DFT results

We ran HSE on Na2Lu2SO3 (space group C2) (remark: doubtful: the cell's symmetry or starting geometry may have kept it from a lower structure) and found that its volume per atom is 16 Å³/atom.
When the (110) surface of HfPd5In4 (space group P4/mmm) (4.7-Å-thick slab) is calculated with r2SCAN+SOC (remark: doubtful: it includes the strain energy of another functional's geometry), the E_surf is 1.0 J/m².
When the neutral lithium interstitial (Li_i) in Ba2Zr6O13 (space group C2/m) (42-site supercell, all Δμ = 0 relative to the elemental phases) is calculated with vdW-DF2 (remark: doubtful: it includes the strain energy of another functional's geometry), the energy of formation is 0.2 eV.
We ran r²SCAN on La2Y3 (space group R-3m) and found that its mean density of states in a window of roughly ±0.2 eV centred on EF is 1.239 states/eV per atom.
When a thin film exposing the (10-11) face of CoPt4 (film thickness ~7 Å, {733}-oriented with respect to the parent cubic axes, Pd in place of the outermost Pt) is calculated with vdW-DF-cx, the work function Φ is 5.2 eV.
We ran GGA-PBEsol on bromine replacing iodine (Br_I) (site 1 of 2) in Y7RuI12 (space group R-3) (substitution level 1/24) and found that its mean density of states in a window of roughly ±0.4 eV centred on EF is 0.524 states/eV per atom, its spin polarization near EF is -5.05 % and its maximum local spin moment is 0.069 μB.
We ran HSE on Sn substituting for As (next to 3 Ga and 1 In) in InGa3N2As2 (space group Pm) (1 in 8) and found that its mean density of states in a window of roughly ±0.4 eV centred on EF is 0.096 states/eV per atom.
We ran rev-vdW-DF2 on a thin film exposing the (100) face of Hf2Co2In (approximately 7 Å thick, indexed in the unit cell of the ordered structure) and found that its work function Φ is 3.9 eV.
When the (110) surface of Hf3Zn2 (space group P4/mmm) (9.1 Å film) is calculated with HSE, the work function Φ is 4.3 eV.
We ran MACE-MPA-0 (machine-learned potential) on MnNi4 (space group C2/m) and found that its volume per atom is 11 Å³/atom.
When lanthanum replacing neodymium (La_Nd) in B1 neodymium monophosphide (substitution level 1/16) is calculated with r²SCAN (remark: doubtful), the energy of substitution is 0.0 eV.
We ran B1WC on Nb2Ga3Al3 (space group P-4m2) (remark: doubtful) and found that its computed largest spacing between adjacent energy levels near the Fermi level is 0.342 eV and its computed HOMO-LUMO energy gap ΔEHL is 0.342 eV.